{"compound": "α-cristobalite SiO2(101) surface with 4.9 single silanol groups per nm²", "system": "Ge atom (in C8H24GeO2SbSi2; bonded to 2 O and Sb, and to O of the surface) of the adsorbed product of the step O-Ge(OMe)3* + Sb(SiMe3)3 → O-Ge(OMe)2(Sb(SiMe3)2)* + SiMe3(OMe) (earlier: Ge(OMe)4 binds at O-H and loses OMe as MeOH), adsorbed at an areal density of 0.61/nm²", "method": "r2SCAN+rVV10", "remark": "the product may have lower forms", "shortest bond length Ge-O [Å]": 1.79, "longest bond length Ge-O [Å]": 1.80, "bond length Ge-Sb [Å]": 2.59, "bond length Ge-O (to the surface) [Å]": 1.77, "height above the adsorbate-free surface's top heavy atom [Å]": 1.6}